Relaxed structures from a DFT study of Se on Si's site next to Sn on Si's site in Si (Fd-3m)

They can include metastable forms and reference structures, such as a clean host or a free molecule. Learned potentials proposed many of the starting structures, and made any amorphous part.

A periodic cell (SeSi214Sn, charge +1, net moment 1 μB), relaxed in HSE06:
216
Lattice="16.3327 0 0 0 0 16.3327 0 -16.3327 0" pbc="T T T"
Si 6.127 -15.649 0.682
Si 11.543 -15.63 0.658
Si 3.426 -12.907 0.686
Si 8.839 -12.923 0.679
Si 14.292 -12.916 0.679
Si 0.684 -10.206 0.682
Si 6.131 -10.202 0.683
Si 11.566 -10.205 0.681
Si 3.41 -7.493 0.679
Si 8.84 -7.493 0.683
Si 14.291 -7.495 0.68
Si 0.702 -4.789 0.658
Si 6.127 -4.767 0.681
Si 11.537 -4.795 0.696
Si 3.417 -2.041 0.679
Si 8.838 -2.042 0.68
Si 0.796 -15.537 0.827
Se 14.186 -2.146 0.785
Si 4.771 -14.287 2.045
Si 10.197 -14.283 2.048
Si 2.046 -11.561 2.045
Si 7.485 -11.564 2.045
Si 12.927 -11.563 2.044
Si 4.768 -8.848 2.045
Si 10.206 -8.847 2.043
Si 15.654 -8.85 2.044
Si 2.05 -6.135 2.048
Si 7.486 -6.126 2.043
Si 12.93 -6.136 2.041
Si 4.769 -3.405 2.044
Si 10.196 -3.403 2.041
Si 7.483 -0.679 2.044
Si 15.651 -14.237 2.083
Si 2.095 -0.681 2.083
Si 15.764 -3.522 2.161
Si 12.81 -0.569 2.161
Si 8.842 -15.651 3.404
Si 3.435 -15.645 3.435
Si 14.314 -15.63 3.428
Si 0.688 -12.897 3.435
Si 6.128 -12.925 3.406
Si 11.569 -12.928 3.402
Si 3.407 -10.205 3.406
Si 8.847 -10.206 3.404
Si 14.291 -10.205 3.406
Si 0.682 -7.49 3.404
Si 6.126 -7.485 3.404
Si 11.565 -7.489 3.406
Si 3.405 -4.764 3.402
Si 8.844 -4.767 3.406
Si 14.275 -4.795 3.434
Si 11.537 -2.058 3.434
Si 0.702 -2.019 3.428
Si 6.127 -2.042 3.406
Si 2.046 -14.287 4.771
Si 7.486 -14.288 4.767
Si 12.924 -14.283 4.774
Si 4.765 -11.567 4.766
Si 10.207 -11.567 4.764
Si 15.651 -11.55 4.782
Si 2.045 -8.847 4.767
Si 7.486 -8.846 4.765
Si 12.929 -8.847 4.765
Si 4.766 -6.125 4.764
Si 10.208 -6.125 4.764
Si 15.66 -6.14 4.779
Si 2.05 -3.409 4.774
Si 7.486 -3.404 4.765
Si 12.93 -3.403 4.775
Si 4.782 -0.682 4.782
Si 10.193 -0.673 4.779
Si 15.655 -0.677 4.782
Si 11.567 -15.651 6.129
Si 0.687 -15.646 6.134
Si 6.132 -15.648 6.134
Si 3.406 -12.926 6.13
Si 8.847 -12.927 6.124
Si 14.292 -12.923 6.132
Si 0.684 -10.201 6.134
Si 6.126 -10.207 6.126
Si 11.567 -10.206 6.124
Si 3.405 -7.486 6.124
Si 8.847 -7.486 6.125
Si 14.288 -7.493 6.132
Si 0.682 -4.765 6.129
Si 6.126 -4.765 6.124
Si 11.565 -4.767 6.128
Si 3.41 -2.04 6.132
Si 8.84 -2.044 6.132
Si 14.291 -2.042 6.134
Si 4.764 -14.289 7.489
Si 10.205 -14.288 7.486
Si 15.652 -14.287 7.489
Si 2.044 -11.568 7.489
Si 7.485 -11.568 7.486
Si 12.927 -11.564 7.487
Si 4.765 -8.847 7.486
Si 10.207 -8.846 7.485
Si 15.653 -8.847 7.486
Si 2.045 -6.128 7.486
Si 7.486 -6.126 7.485
Si 12.929 -6.126 7.486
Si 4.768 -3.406 7.487
Si 10.206 -3.404 7.486
Si 15.654 -3.405 7.489
Si 2.046 -0.681 7.489
Si 7.485 -0.68 7.486
Si 12.928 -0.679 7.489
Si 3.404 -15.651 8.848
Si 8.838 -15.648 8.839
Si 14.289 -15.649 8.845
Si 0.681 -12.929 8.848
Si 6.124 -12.928 8.848
Si 11.565 -12.925 8.844
Si 3.405 -10.209 8.848
Si 8.846 -10.207 8.846
Si 14.289 -10.202 8.841
Si 0.684 -7.495 8.839
Si 6.126 -7.487 8.846
Si 11.567 -7.485 8.845
Si 3.407 -4.767 8.844
Si 8.847 -4.765 8.845
Si 14.291 -4.767 8.844
Si 0.684 -2.043 8.845
Si 6.131 -2.044 8.841
Si 11.566 -2.042 8.844
Si 2.041 -14.292 10.21
Si 7.483 -14.289 10.207
Si 12.926 -14.287 10.2
Si 4.763 -11.57 10.209
Si 10.205 -11.568 10.206
Si 15.653 -11.556 10.195
Si 2.044 -8.85 10.207
Si 7.485 -8.847 10.207
Si 12.927 -8.848 10.203
Si 4.765 -6.128 10.206
Si 10.207 -6.125 10.206
Si 15.651 -6.143 10.189
Si 2.046 -3.407 10.2
Si 7.485 -3.406 10.203
Si 12.927 -3.405 10.202
Si 4.777 -0.68 10.195
Si 10.189 -0.682 10.189
Si 15.653 -0.68 10.199
Si 11.537 -15.645 11.536
Si 14.285 -12.907 11.546
Si 0.688 -4.796 11.536
Si 3.426 -2.048 11.545
Si 0.675 -15.657 11.567
Si 6.123 -15.651 11.567
Si 3.401 -12.931 11.57
Si 8.841 -12.926 11.565
Si 0.681 -10.209 11.567
Si 6.124 -10.209 11.567
Si 11.565 -10.205 11.564
Si 3.406 -7.491 11.565
Si 8.847 -7.486 11.566
Si 14.292 -7.493 11.561
Si 6.128 -4.767 11.564
Si 11.569 -4.764 11.567
Si 8.839 -2.04 11.561
Si 14.292 -2.041 11.555
Si 4.761 -14.292 12.931
Si 10.2 -14.287 12.926
Si 15.649 -14.26 12.899
Si 2.041 -11.571 12.931
Si 7.483 -11.568 12.928
Si 12.926 -11.561 12.926
Si 4.764 -8.85 12.928
Si 10.205 -8.847 12.927
Si 15.652 -8.85 12.926
Si 2.046 -6.133 12.926
Si 7.486 -6.128 12.927
Si 12.924 -6.135 12.921
Si 4.771 -3.407 12.926
Si 10.197 -3.409 12.921
Si 15.651 -3.444 12.876
Si 2.072 -0.683 12.899
Si 7.483 -0.681 12.926
Si 12.888 -0.681 12.876
Si 14.145 -15.537 14.176
Si 0.796 -2.188 14.176
Si 3.404 -15.657 14.296
Si 8.837 -15.646 14.285
Si 0.675 -12.929 14.296
Si 6.123 -12.929 14.29
Si 11.537 -12.897 14.284
Si 3.404 -10.209 14.29
Si 8.838 -10.201 14.287
Si 14.289 -10.206 14.288
Si 0.687 -7.495 14.285
Si 6.132 -7.495 14.287
Si 11.567 -7.49 14.29
Si 3.435 -4.796 14.284
Si 8.842 -4.765 14.29
Si 14.314 -4.789 14.269
Si 6.127 -2.043 14.288
Si 11.543 -2.019 14.269
Si 12.81 -3.522 15.54
Sn 15.756 -0.577 15.548
Si 10.193 -6.14 15.644
Si 15.655 -6.144 15.649
Si 10.189 -0.677 15.649
Si 2.072 -14.26 15.655
Si 7.483 -14.287 15.652
Si 12.888 -14.237 15.653
Si 4.777 -11.556 15.651
Si 10.189 -11.55 15.654
Si 15.653 -11.56 15.651
Si 2.046 -8.85 15.652
Si 7.485 -8.847 15.651
Si 12.928 -8.85 15.65
Si 4.782 -6.143 15.653
Si 2.095 -3.444 15.653
Si 7.483 -3.405 15.65
Si 4.773 -0.68 15.651

A periodic cell (SeSi214Sn, charge +2), relaxed in HSE06:
216
Lattice="16.3327 0 0 0 0 16.3327 0 -16.3327 0" pbc="T T T"
Si 11.566 -15.65 0.683
Si 0.683 -15.648 0.687
Si 6.126 -15.648 0.679
Si 3.407 -12.925 0.682
Si 8.846 -12.928 0.681
Si 14.289 -12.927 0.683
Si 0.682 -10.209 0.679
Si 6.126 -10.207 0.682
Si 11.567 -10.207 0.681
Si 3.406 -7.487 0.683
Si 8.846 -7.487 0.682
Si 14.287 -7.487 0.679
Si 0.681 -4.767 0.683
Si 6.126 -4.767 0.683
Si 11.564 -4.768 0.682
Si 3.406 -2.041 0.683
Si 8.848 -2.043 0.679
Si 14.287 -2.044 0.687
Si 4.768 -14.287 2.039
Si 10.207 -14.288 2.041
Si 15.651 -14.286 2.04
Si 2.045 -11.559 2.035
Si 7.486 -11.567 2.041
Si 12.927 -11.568 2.041
Si 15.65 -8.854 2.034
Si 4.766 -8.846 2.042
Si 10.206 -8.847 2.041
Si 2.043 -6.127 2.041
Si 7.485 -6.127 2.042
Si 12.926 -6.129 2.039
Si 4.767 -3.404 2.041
Si 10.198 -3.406 2.035
Si 15.651 -3.407 2.04
Si 2.046 -0.679 2.04
Si 7.493 -0.678 2.034
Si 12.925 -0.68 2.04
Si 3.407 -15.649 3.395
Si 8.848 -15.648 3.402
Si 14.288 -15.649 3.395
Si 0.679 -12.912 3.384
Si 6.127 -12.927 3.401
Si 11.566 -12.927 3.4
Si 3.406 -10.205 3.401
Si 8.846 -10.207 3.401
Si 14.287 -10.209 3.402
Si 0.683 -7.5 3.388
Si 6.125 -7.486 3.402
Si 11.566 -7.488 3.401
Si 3.404 -4.765 3.402
Si 8.844 -4.767 3.401
Si 14.288 -4.768 3.395
Si 0.683 -2.044 3.391
Si 6.14 -2.044 3.388
Si 11.551 -2.04 3.384
Si 2.051 -14.258 4.73
Si 15.645 -6.15 4.738
Si 12.897 -3.412 4.73
Si 4.789 -0.674 4.738
Si 15.654 -0.682 4.744
Si 7.489 -14.287 4.759
Si 12.93 -14.29 4.758
Si 4.768 -11.564 4.759
Si 10.207 -11.568 4.761
Si 15.655 -11.567 4.762
Si 2.043 -8.847 4.761
Si 7.485 -8.846 4.761
Si 12.926 -8.85 4.759
Si 4.764 -6.125 4.763
Si 10.203 -6.129 4.759
Si 2.039 -3.4 4.757
Si 7.486 -3.404 4.761
Si 10.206 -0.683 4.762
Si 0.679 -15.614 6.065
Si 6.132 -15.649 6.12
Si 11.563 -15.639 6.12
Si 3.408 -12.922 6.119
Si 8.845 -12.925 6.12
Si 14.278 -12.924 6.12
Si 0.68 -10.205 6.121
Si 6.126 -10.205 6.122
Si 11.564 -10.206 6.12
Si 3.404 -7.486 6.123
Si 8.844 -7.487 6.122
Si 14.288 -7.493 6.12
Si 0.685 -4.801 6.087
Si 6.125 -4.765 6.123
Si 11.561 -4.769 6.119
Si 3.44 -2.046 6.087
Si 8.844 -2.041 6.121
Si 14.253 -2.04 6.065
Si 15.501 -3.527 7.361
Si 2.167 -0.529 7.361
Si 4.797 -14.258 7.477
Si 10.2 -14.288 7.485
Si 15.684 -14.27 7.47
Si 2.05 -11.558 7.477
Si 7.493 -11.559 7.482
Si 12.927 -11.561 7.485
Si 10.198 -8.854 7.482
Si 4.767 -8.847 7.484
Si 15.651 -8.849 7.481
Si 12.897 -6.158 7.477
Si 2.039 -6.132 7.489
Si 7.486 -6.127 7.484
Si 4.771 -3.4 7.488
Si 10.198 -3.411 7.477
Si 7.488 -0.679 7.481
Si 12.909 -0.713 7.47
Sn 0.807 -2.167 8.721
Si 3.462 -15.614 8.848
Si 8.841 -15.648 8.844
Si 14.186 -15.547 8.77
Si 0.681 -12.902 8.846
Si 6.143 -12.912 8.848
Si 11.553 -12.914 8.835
Si 3.406 -10.205 8.847
Si 8.848 -10.209 8.846
Si 14.287 -10.202 8.844
Si 0.683 -7.497 8.844
Si 6.14 -7.5 8.844
Si 11.551 -7.504 8.848
Si 3.44 -4.801 8.843
Si 8.844 -4.767 8.847
Si 14.253 -4.823 8.848
Si 6.136 -2.044 8.844
Si 11.541 -2.042 8.847
Si 2.057 -14.27 10.176
Si 7.488 -14.286 10.209
Si 12.893 -14.254 10.239
Si 4.766 -11.567 10.205
Si 10.203 -11.564 10.213
Si 15.651 -11.552 10.209
Si 7.493 -8.854 10.21
Si 2.046 -8.849 10.21
Si 12.925 -8.848 10.209
Si 4.789 -6.15 10.215
Si 10.206 -6.127 10.205
Si 15.654 -6.144 10.206
Si 7.488 -3.407 10.209
Si 12.908 -3.418 10.176
Si 4.783 -0.682 10.206
Si 10.191 -0.679 10.209
Se 15.561 -0.589 10.299
Si 2.166 -3.527 10.359
Si 11.544 -15.651 11.57
Si 6.132 -15.649 11.572
Si 3.407 -12.924 11.582
Si 8.845 -12.927 11.571
Si 14.29 -12.905 11.57
Si 0.683 -10.202 11.573
Si 6.126 -10.209 11.573
Si 11.566 -10.206 11.571
Si 3.407 -7.493 11.572
Si 8.848 -7.487 11.573
Si 14.288 -7.493 11.572
Si 0.679 -4.823 11.607
Si 6.132 -4.768 11.572
Si 11.563 -4.768 11.582
Si 3.462 -2.04 11.607
Si 8.841 -2.044 11.573
Si 0.757 -15.547 11.674
Si 14.185 -2.119 11.675
Si 4.77 -14.29 12.931
Si 10.199 -14.282 12.939
Si 2.043 -11.561 12.933
Si 7.486 -11.568 12.933
Si 12.921 -11.56 12.939
Si 4.768 -8.85 12.934
Si 10.207 -8.847 12.933
Si 15.651 -8.848 12.935
Si 7.489 -6.129 12.934
Si 12.93 -6.131 12.931
Si 10.2 -3.404 12.933
Si 7.488 -0.68 12.935
Si 15.621 -14.254 12.967
Si 2.051 -6.158 12.963
Si 4.797 -3.412 12.963
Si 15.684 -3.418 12.952
Si 2.057 -0.713 12.951
Si 12.893 -0.649 12.967
Si 8.845 -15.65 14.294
Si 14.29 -15.651 14.316
Si 3.407 -15.639 14.297
Si 0.693 -12.914 14.307
Si 6.127 -12.927 14.294
Si 11.566 -12.926 14.294
Si 3.407 -10.206 14.296
Si 8.846 -10.207 14.293
Si 14.289 -10.206 14.294
Si 0.679 -7.504 14.309
Si 6.127 -7.488 14.294
Si 11.566 -7.488 14.294
Si 3.408 -4.769 14.299
Si 8.845 -4.768 14.296
Si 14.278 -4.768 14.297
Si 11.553 -2.053 14.307
Si 0.681 -2.042 14.319
Si 6.143 -2.04 14.309
Si 2.043 -14.288 15.66
Si 7.486 -14.288 15.653
Si 12.921 -14.282 15.661
Si 4.767 -11.568 15.653
Si 10.205 -11.566 15.655
Si 15.647 -11.564 15.657
Si 2.045 -8.854 15.662
Si 7.486 -8.847 15.654
Si 12.928 -8.847 15.653
Si 4.769 -6.129 15.658
Si 10.207 -6.128 15.653
Si 15.655 -6.127 15.654
Si 2.05 -3.411 15.662
Si 7.493 -3.406 15.662
Si 12.927 -3.404 15.66
Si 4.766 -0.683 15.654
Si 10.203 -0.675 15.657
Si 15.651 -0.679 15.669

A periodic cell (SeSi214Sn, charge +2), relaxed in HSE06:
216
Lattice="16.3327 0 0 0 0 16.3327 0 -16.3327 0" pbc="T T T"
Si 11.548 -15.637 0.648
Si 0.696 -4.785 0.648
Si 6.127 -15.648 0.682
Si 3.428 -12.904 0.687
Si 8.845 -12.928 0.677
Si 14.293 -12.91 0.679
Si 0.685 -10.206 0.682
Si 6.132 -10.201 0.683
Si 11.564 -10.206 0.681
Si 3.405 -7.488 0.677
Si 8.842 -7.491 0.686
Si 14.29 -7.503 0.681
Si 6.126 -4.769 0.681
Si 11.532 -4.801 0.711
Si 3.422 -2.04 0.679
Si 8.83 -2.043 0.681
Si 0.805 -15.528 0.831
Se 14.2 -2.133 0.771
Si 4.771 -14.286 2.045
Si 2.046 -11.561 2.045
Si 7.487 -11.568 2.045
Si 12.927 -11.562 2.044
Si 15.655 -8.853 2.045
Si 4.765 -8.845 2.045
Si 10.205 -8.849 2.043
Si 12.929 -6.15 2.043
Si 7.484 -6.128 2.043
Si 4.771 -3.406 2.044
Si 10.183 -3.404 2.043
Si 7.48 -0.678 2.045
Si 10.202 -14.287 2.054
Si 15.651 -14.232 2.079
Si 2.046 -6.131 2.054
Si 15.729 -3.508 2.147
Si 2.101 -0.682 2.079
Si 12.825 -0.603 2.147
Si 8.839 -15.651 3.405
Si 3.436 -15.643 3.436
Si 14.323 -15.637 3.424
Si 0.69 -12.897 3.436
Si 6.128 -12.926 3.406
Si 11.568 -12.924 3.403
Si 3.407 -10.205 3.406
Si 8.846 -10.208 3.405
Si 14.29 -10.206 3.407
Si 0.682 -7.494 3.405
Si 6.125 -7.487 3.405
Si 11.56 -7.494 3.411
Si 3.409 -4.764 3.403
Si 8.838 -4.772 3.411
Si 14.26 -4.801 3.439
Si 11.532 -2.073 3.439
Si 0.696 -2.009 3.424
Si 6.127 -2.042 3.407
Si 2.047 -14.286 4.772
Si 7.484 -14.287 4.768
Si 12.917 -14.287 4.769
Si 4.766 -11.567 4.766
Si 10.205 -11.567 4.766
Si 15.651 -11.551 4.782
Si 2.046 -8.848 4.768
Si 7.485 -8.848 4.765
Si 12.928 -8.849 4.766
Si 4.766 -6.127 4.766
Si 10.205 -6.128 4.767
Si 15.664 -6.141 4.78
Si 2.046 -3.416 4.769
Si 7.484 -3.405 4.766
Si 12.929 -3.404 4.789
Si 4.782 -0.682 4.782
Si 10.192 -0.668 4.78
Si 15.653 -0.68 4.791
Si 11.566 -15.651 6.133
Si 0.689 -15.643 6.135
Si 6.132 -15.649 6.134
Si 3.407 -12.925 6.13
Si 8.846 -12.927 6.126
Si 14.294 -12.928 6.126
Si 0.684 -10.201 6.134
Si 6.125 -10.207 6.126
Si 11.566 -10.208 6.126
Si 3.406 -7.487 6.126
Si 8.844 -7.489 6.127
Si 14.286 -7.491 6.13
Si 0.682 -4.767 6.133
Si 6.125 -4.766 6.126
Si 11.56 -4.772 6.133
Si 3.405 -2.039 6.126
Si 8.842 -2.047 6.13
Si 14.29 -2.043 6.142
Si 4.765 -14.288 7.488
Si 10.203 -14.287 7.487
Si 15.652 -14.287 7.488
Si 2.045 -11.567 7.488
Si 7.485 -11.568 7.487
Si 12.926 -11.568 7.484
Si 4.765 -8.848 7.487
Si 10.206 -8.848 7.486
Si 15.653 -8.845 7.484
Si 2.046 -6.129 7.487
Si 7.485 -6.127 7.486
Si 12.928 -6.128 7.488
Si 4.765 -3.406 7.484
Si 10.205 -3.404 7.488
Si 15.655 -3.407 7.492
Si 2.045 -0.681 7.488
Si 7.487 -0.679 7.484
Si 12.926 -0.678 7.492
Si 3.405 -15.65 8.846
Si 8.837 -15.649 8.84
Si 14.29 -15.648 8.845
Si 0.682 -12.927 8.846
Si 6.124 -12.928 8.847
Si 11.565 -12.926 8.844
Si 3.405 -10.209 8.847
Si 8.845 -10.207 8.846
Si 14.289 -10.201 8.839
Si 0.684 -7.496 8.84
Si 6.125 -7.488 8.846
Si 11.566 -7.487 8.846
Si 3.407 -4.768 8.844
Si 8.846 -4.766 8.846
Si 14.29 -4.769 8.845
Si 0.685 -2.043 8.845
Si 6.132 -2.044 8.839
Si 11.564 -2.042 8.845
Si 2.043 -14.29 10.207
Si 7.483 -14.288 10.206
Si 12.927 -14.286 10.2
Si 4.764 -11.569 10.208
Si 10.205 -11.567 10.206
Si 15.655 -11.554 10.193
Si 2.045 -8.85 10.206
Si 7.485 -8.848 10.206
Si 12.926 -8.845 10.207
Si 4.766 -6.127 10.206
Si 10.205 -6.127 10.205
Si 15.651 -6.143 10.189
Si 2.046 -3.406 10.2
Si 7.487 -3.406 10.207
Si 12.927 -3.406 10.2
Si 4.778 -0.678 10.193
Si 10.19 -0.682 10.189
Si 15.655 -0.678 10.196
Si 11.536 -15.643 11.535
Si 14.284 -12.904 11.543
Si 0.69 -4.797 11.535
Si 3.428 -2.048 11.543
Si 14.293 -2.04 11.549
Si 0.678 -15.655 11.562
Si 6.125 -15.65 11.566
Si 3.403 -12.93 11.568
Si 8.842 -12.925 11.564
Si 0.682 -10.208 11.566
Si 6.124 -10.209 11.566
Si 11.565 -10.205 11.564
Si 3.407 -7.491 11.564
Si 8.846 -7.487 11.566
Si 14.294 -7.488 11.567
Si 6.128 -4.768 11.564
Si 11.568 -4.764 11.563
Si 8.845 -2.039 11.567
Si 4.764 -14.29 12.928
Si 10.2 -14.286 12.924
Si 15.656 -14.254 12.892
Si 2.043 -11.568 12.928
Si 7.483 -11.567 12.927
Si 12.927 -11.561 12.925
Si 4.765 -8.85 12.927
Si 10.203 -8.848 12.925
Si 15.652 -8.85 12.926
Si 2.047 -6.133 12.924
Si 7.484 -6.129 12.925
Si 12.917 -6.131 12.925
Si 4.771 -3.406 12.925
Si 10.202 -3.416 12.925
Si 15.651 -3.441 12.87
Si 2.079 -0.676 12.893
Si 7.483 -0.681 12.926
Si 12.892 -0.682 12.87
Si 14.14 -15.527 14.166
Si 0.805 -2.193 14.166
Si 3.41 -15.655 14.294
Si 8.837 -15.643 14.282
Si 0.678 -12.923 14.294
Si 6.125 -12.927 14.289
Si 11.536 -12.897 14.282
Si 3.405 -10.208 14.289
Si 8.837 -10.201 14.287
Si 14.29 -10.206 14.286
Si 0.689 -7.496 14.282
Si 6.132 -7.496 14.287
Si 11.566 -7.494 14.29
Si 3.436 -4.797 14.282
Si 8.839 -4.767 14.29
Si 14.323 -4.785 14.275
Si 6.127 -2.043 14.286
Si 11.548 -2.009 14.275
Sn 15.778 -0.555 15.526
Si 2.079 -14.254 15.648
Si 4.778 -11.554 15.649
Si 15.655 -11.558 15.649
Si 12.926 -8.853 15.649
Si 10.192 -6.141 15.64
Si 12.825 -3.508 15.575
Si 7.48 -3.407 15.649
Si 4.775 -0.678 15.649
Si 7.483 -14.287 15.652
Si 12.892 -14.232 15.653
Si 10.19 -11.551 15.653
Si 2.045 -8.85 15.652
Si 7.487 -8.845 15.651
Si 15.653 -6.153 15.652
Si 4.782 -6.143 15.653
Si 2.101 -3.441 15.653
Si 10.18 -0.68 15.652

A periodic cell (SeSi214Sn), relaxed in HSE06:
216
Lattice="16.3327 0 0 0 0 16.3327 0 -16.3327 0" pbc="T T T"
Si 6.127 -15.65 0.682
Si 11.543 -15.63 0.664
Si 3.426 -12.907 0.685
Si 8.837 -12.92 0.68
Si 14.292 -12.921 0.68
Si 0.682 -10.205 0.682
Si 6.13 -10.203 0.682
Si 11.567 -10.205 0.68
Si 3.413 -7.496 0.68
Si 8.84 -7.493 0.681
Si 14.292 -7.488 0.68
Si 0.703 -4.79 0.664
Si 6.128 -4.765 0.68
Si 11.541 -4.792 0.688
Si 3.412 -2.041 0.68
Si 8.845 -2.041 0.68
Si 0.79 -15.542 0.823
Se 14.18 -2.152 0.791
Si 4.772 -14.287 2.045
Si 10.197 -14.283 2.042
Si 2.046 -11.561 2.045
Si 7.484 -11.562 2.043
Si 12.928 -11.565 2.043
Si 4.771 -8.849 2.043
Si 10.208 -8.846 2.042
Si 15.653 -8.847 2.042
Si 2.05 -6.135 2.042
Si 7.487 -6.125 2.042
Si 12.929 -6.127 2.042
Si 4.768 -3.405 2.043
Si 10.206 -3.404 2.042
Si 7.486 -0.68 2.042
Si 15.652 -14.243 2.085
Si 2.089 -0.681 2.085
Si 15.784 -3.533 2.172
Si 12.799 -0.55 2.171
Si 8.846 -15.652 3.402
Si 3.434 -15.646 3.433
Si 14.307 -15.63 3.428
Si 0.686 -12.899 3.433
Si 6.128 -12.926 3.405
Si 11.571 -12.932 3.401
Si 3.407 -10.204 3.405
Si 8.848 -10.206 3.403
Si 14.291 -10.205 3.404
Si 0.681 -7.486 3.402
Si 6.127 -7.484 3.403
Si 11.569 -7.486 3.403
Si 3.401 -4.762 3.401
Si 8.847 -4.764 3.403
Si 14.283 -4.792 3.43
Si 0.703 -2.025 3.428
Si 6.128 -2.042 3.404
Si 11.541 -2.049 3.431
Si 2.045 -14.288 4.77
Si 7.487 -14.289 4.764
Si 12.929 -14.283 4.774
Si 4.765 -11.568 4.766
Si 10.21 -11.567 4.762
Si 15.651 -11.55 4.782
Si 2.044 -8.845 4.764
Si 7.487 -8.846 4.764
Si 12.929 -8.846 4.764
Si 4.765 -6.123 4.761
Si 10.21 -6.123 4.761
Si 15.656 -6.137 4.776
Si 2.05 -3.404 4.774
Si 7.487 -3.404 4.764
Si 12.929 -3.404 4.765
Si 4.783 -0.682 4.782
Si 10.195 -0.676 4.776
Si 15.658 -0.675 4.775
Si 11.569 -15.652 6.125
Si 0.685 -15.648 6.133
Si 6.133 -15.649 6.133
Si 3.406 -12.927 6.129
Si 8.849 -12.928 6.122
Si 14.291 -12.92 6.134
Si 0.684 -10.2 6.133
Si 6.126 -10.206 6.125
Si 11.569 -10.206 6.123
Si 3.405 -7.484 6.122
Si 8.848 -7.484 6.123
Si 14.29 -7.493 6.132
Si 0.681 -4.764 6.125
Si 6.127 -4.764 6.123
Si 11.569 -4.764 6.124
Si 3.413 -2.042 6.134
Si 8.839 -2.043 6.132
Si 14.292 -2.041 6.126
Si 4.764 -14.29 7.488
Si 10.207 -14.289 7.484
Si 15.652 -14.287 7.489
Si 2.043 -11.568 7.488
Si 7.486 -11.568 7.485
Si 12.928 -11.562 7.488
Si 4.764 -8.846 7.485
Si 10.208 -8.846 7.484
Si 15.652 -8.848 7.487
Si 2.044 -6.126 7.484
Si 7.487 -6.125 7.484
Si 12.929 -6.125 7.485
Si 4.771 -3.405 7.488
Si 10.208 -3.404 7.485
Si 15.653 -3.404 7.486
Si 2.046 -0.681 7.489
Si 7.484 -0.681 7.487
Si 12.929 -0.68 7.486
Si 3.403 -15.652 8.848
Si 14.289 -15.65 8.844
Si 8.839 -15.649 8.839
Si 0.681 -12.929 8.848
Si 6.124 -12.928 8.847
Si 11.566 -12.926 8.843
Si 3.404 -10.209 8.847
Si 8.847 -10.206 8.845
Si 14.289 -10.203 8.841
Si 0.684 -7.494 8.839
Si 6.126 -7.486 8.845
Si 11.569 -7.484 8.844
Si 3.407 -4.767 8.843
Si 8.848 -4.764 8.844
Si 14.291 -4.765 8.843
Si 0.682 -2.043 8.844
Si 6.13 -2.044 8.841
Si 11.567 -2.042 8.843
Si 2.039 -14.294 10.212
Si 7.483 -14.29 10.207
Si 12.926 -14.287 10.2
Si 4.762 -11.571 10.209
Si 10.206 -11.568 10.206
Si 15.652 -11.556 10.195
Si 2.043 -8.85 10.207
Si 7.486 -8.846 10.207
Si 12.928 -8.849 10.201
Si 4.765 -6.127 10.206
Si 10.21 -6.123 10.206
Si 15.651 -6.143 10.188
Si 2.046 -3.407 10.2
Si 7.484 -3.405 10.201
Si 12.928 -3.405 10.203
Si 4.777 -0.681 10.195
Si 10.19 -0.682 10.188
Si 15.652 -0.681 10.2
Si 11.539 -15.647 11.537
Si 14.286 -12.907 11.546
Si 0.686 -4.794 11.537
Si 3.426 -2.047 11.546
Si 0.674 -15.659 11.571
Si 6.123 -15.652 11.568
Si 3.4 -12.933 11.571
Si 8.842 -12.927 11.566
Si 0.681 -10.21 11.568
Si 6.124 -10.209 11.567
Si 11.566 -10.204 11.564
Si 3.406 -7.491 11.565
Si 8.849 -7.484 11.566
Si 14.291 -7.496 11.558
Si 6.128 -4.767 11.564
Si 11.571 -4.762 11.57
Si 8.837 -2.041 11.558
Si 14.292 -2.041 11.559
Si 4.76 -14.294 12.932
Si 10.201 -14.288 12.927
Si 15.645 -14.264 12.903
Si 2.039 -11.573 12.933
Si 7.483 -11.568 12.928
Si 12.926 -11.561 12.926
Si 15.652 -8.85 12.926
Si 4.764 -8.85 12.928
Si 10.207 -8.845 12.928
Si 2.045 -6.132 12.927
Si 7.487 -6.126 12.928
Si 12.929 -6.135 12.921
Si 4.772 -3.407 12.926
Si 10.197 -3.404 12.921
Si 15.652 -3.447 12.882
Si 2.069 -0.688 12.903
Si 7.483 -0.68 12.926
Si 12.886 -0.681 12.882
Si 14.148 -15.542 14.181
Si 0.79 -2.184 14.181
Si 3.4 -15.659 14.298
Si 8.838 -15.648 14.286
Si 0.674 -12.933 14.298
Si 6.123 -12.929 14.291
Si 11.539 -12.899 14.285
Si 3.403 -10.21 14.291
Si 8.839 -10.2 14.287
Si 14.289 -10.205 14.289
Si 0.685 -7.494 14.286
Si 6.133 -7.494 14.287
Si 11.569 -7.487 14.29
Si 3.434 -4.794 14.285
Si 8.846 -4.764 14.29
Si 14.308 -4.789 14.269
Si 6.127 -2.043 14.289
Si 11.543 -2.025 14.268
Si 12.799 -3.533 15.521
Si 10.195 -6.137 15.648
Si 15.658 -6.136 15.646
Si 10.197 -0.675 15.646
Sn 15.75 -0.583 15.555
Si 2.069 -14.264 15.659
Si 7.483 -14.287 15.652
Si 12.886 -14.243 15.652
Si 4.777 -11.556 15.652
Si 15.652 -11.562 15.652
Si 10.19 -11.55 15.653
Si 2.046 -8.85 15.652
Si 7.484 -8.848 15.652
Si 12.929 -8.847 15.651
Si 4.783 -6.143 15.653
Si 2.089 -3.447 15.652
Si 7.486 -3.404 15.651
Si 4.771 -0.681 15.652
